Computed values

* cubic Y2O3 in Ia-3, N on O's site, charge +2, spin 1/2, about C1 symmetry, nucleus: O with 4 Y at 2.19 to 2.35 Å, 4.61 Å from the atom with the most spin: r2SCAN on HSE06 geometries ¹⁷O quadrupole coupling constant -0.96 MHz, site spin magnetisation (Voronoi-cell integration) 0.009 electrons
* decomposition of adsorbed CH3OH to adsorbed CH3 and adsorbed OH on Al-terminated θ-CuAl2(001): rev-vdW-DF2 dTS(C-O), breaking bond 2.14 angstrom, imaginary frequency of the transition state (magnitude, rigid slab) 322 cm⁻¹, Q_ads^TS (Bader, net) -0.61 e, ΔZPE‡ (forward) -0.17 eV
* the gas-phase dissociative electron attachment e⁻ + IrCp(NMe3) → IrCp⁻ + NMe3: B2GP-PLYP-D3(BJ)//ωB97X-D3(BJ) (remark: not checked against measurements) thermochemical threshold Eth(0 K) 0.78 eV
* polar orthorhombic (space group No. 29) ZrO2 with Ce on 12.5% of cation sites, the dopants arranged to fill adjacent cation planes normal to c in turn, zero external stress, Zr28Ce4O64 periodic cell, one domain, index 1 for the long axis and 3 for the polar axis, pointing along P relative to fluorite: r2SCAN+rVV10 (remark: not checked against measurements) stress-form piezoelectric constant (e33) -1.87 C/m2, stress-form piezoelectric constant (e31) -1.48 C/m2, stress-form piezoelectric constant (e32) -2.11 C/m2, stress-form piezoelectric constant (e15) -0.14 C/m2, stress-form piezoelectric constant (e24) 0.70 C/m2
* Al–Ar pair (neutral atoms, isolated), most stable electronic state found, E = 0 for the dissociated atoms: scalar-relativistic PBE0 (remark: not checked against measurements) interaction potential at an internuclear distance of 0.9 Å 106.6 eV, interaction potential at an internuclear distance of 1 Å 75.18 eV, interaction potential at an internuclear distance of 1.1 Å 52.01 eV, interaction potential at an internuclear distance of 1.2 Å 35.34 eV, interaction potential at an internuclear distance of 1.3 Å 23.85 eV, interaction potential at an internuclear distance of 1.4 Å 16.12 eV
* SiBr2I2_ads → SiBrI2_ads + Br_ads on silicon-terminated NbSi2(10-12): harmonic transition-state theory on RPBE//rev-vdW-DF2 (remark: further bonds break past the saddle) base-10 logarithm of the per-site reverse rate constant in s⁻¹ at 300 °C and unit coverages 0.8, base-10 logarithm of the reactive sticking coefficient at 300 °C -9.2
* Cd_Al at the 180° (10-10) domain wall in wurtzite AlN, inversion boundary IDB* with zigzag structure, defect with q = -1, periodic wall area 93 Å² per defect: PBEsol on r2SCAN+rVV10 geometries (remark: not checked against measurements; uncorrected for its images' field, which can attract the wall) defect binding energy at the domain wall, where positive values favor binding 0.038 eV, absolute value of the defect energy difference between the two domains 0.000 eV
* hydroxylated (-111) surface of monoclinic HfO2 with 2.3 terminal and 2.3 bridging OH groups per nm², surface Hf atom (bonded to 6 O, and to O of the adsorbate; 1.8 Å below the adsorbate-free surface's top heavy atom) beside intact adsorbed EtCOOH, coverage = 0.76/nm2: r2SCAN on r2SCAN+rVV10 geometries (remark: at best metastable, as a reacted form is lower) Bader atomic charge q(Hf) in the electronic ground state 2.69 e, Bader atomic charge q(Hf) in the core-hole final state, hole charge counted 2.83 e
* the reaction Ru(tmm)(CO)2* → Ru(CO)2* + tmm* on Ru/Si-terminated CsCl-type RuSi(110), tmm: trimethylenemethane: harmonic transition-state theory on RPBE//rev-vdW-DF2 (remark: close to its periodic image, so may depend on the cell's size) log10 of the rate constant of the forward reaction in s⁻¹ at 200 °C 1.2, log10 of the rate constant of the forward reaction in s⁻¹ at 300 °C 3.3, log10 of the rate constant of the forward reaction in s⁻¹ at 400 °C 4.8, base-10 logarithm of the per-site reverse rate constant in s⁻¹ at 300 °C and unit coverages 3.8
* a Si vacancy near the interface of SiO2 on 4H-SiC(11-20), 6.8 Å into the 4H-SiC from interface 2, at a site bonded to 4 C: HISS (remark: one site in one model; the defect moves or rebonds away from this site; the same calculation in HSE06 missed its lab check) ε(+2/+1) − E_VBM, 4H-SiC 1.49 eV, ε(+1/0) − E_VBM, 4H-SiC 2.34 eV, ε(0/-1) − E_VBM, 4H-SiC 2.02 eV
* amorphous SiO2 surface with an OH density of 4.1 nm⁻², reaction O-H* + LaCp3 → O-La(C5H5)2* + CpH (LaCp3 = tris(cyclopentadienyl)lanthanum), 10 Pa gas pressure, 1.45 nm² cell: transition-state theory on rev-vdW-DF2//r2SCAN+rVV10 (remark: not checked against measurements; one patch of a glass that a learned potential made; the slab has a lower form) Arrhenius-form activation energy for release of the gaseous product from the surface at 250 °C 0.45 eV, common logarithm of k_des in s⁻¹ for the volatile product at 250 °C 12.3
* the aqueous cleavage of the Si-O bond of Si(CH2NH2)(OH)2-OSiH3 (a cluster model of a low-k film or a silane's monolayer) by water (helped by H3PO4), 3 further explicit waters, etchant at 1 mol/L, associative path: ωB97M-V/SMD//B3LYP-D4 (remark: this method missed its lab check) electronic energy of the product complex relative to the isolated reactants -101.0 kJ/mol
* Ga2O3 in the amorphous phase, O atom (bonded to 4 Ga; to 3 Ga without the defect; 3.40 Å from the defect) at an O vacancy (charge +2; the missing O was bonded to 3 Ga; nearest metals Ga at 2.1 Å, Ga at 2.4 Å, Ga at 3.0 Å, Ga at 3.2 Å and Ga at 3.5 Å): HSE06 on r2SCAN geometries (remark: such values missed their lab check; a learned potential made the glass; the structure isn't a minimum in HSE06; includes a lasting rearrangement of the glass) C_Q (e²qQ/h) of ¹⁷O 3.82 MHz
* elementary step HI* + O* → OH* + I* on Al3Ti(110) with Al termination: harmonic transition-state theory on optB88-vdW//rev-vdW-DF2 (remark: the same calculation in rev-vdW-DF2 missed its lab check on barriers) log₁₀(k1/s⁻¹), forward step, per site with θ = 1 for each adsorbed reactant, T = 200 °C 12.9, log₁₀(k1/s⁻¹), forward step, per site with θ = 1 for each adsorbed reactant, T = 300 °C 12.8, log₁₀(k1/s⁻¹), forward step, per site with θ = 1 for each adsorbed reactant, T = 400 °C 12.8, base-10 logarithm of the per-site reverse rate constant in s⁻¹ at 300 °C and unit coverages 8.8
* surface reaction SiF2* → SiF* + F* on the Ni-terminated δ-Ni2Si(100) surface (axes b < a < c): r2SCAN+rVV10//rev-vdW-DF2 (remark: not checked against measurements) reaction energy relative to isolated adsorbed species, without coadsorbate interactions 0.72 eV
* Si–F bond-breaking reaction of SiF3-F with NH3 in water, 3 added explicit waters, c(etchant) = 1 mol/L, associative path instead of the lowest path located: PBE0-D3(BJ)/SMD//B3LYP-D4 (remark: this method missed its lab check; rough, as a constrained structure stands in for a saddle) effective activation Gibbs energy at 25 °C (maximum rise above the lowest preceding minimum, reactants included) 77.7 kJ/mol